{"formula": "double perovskite CoFeLa2O6", "sg": "#148", "xc": "DFT-PBEsol", "remark": "doubtful: the cell and its end members may not have kept one structure", "energy of mixing from LaCoO3 and LaFeO3 in the R-3c structure [meV/atom]": -25.98}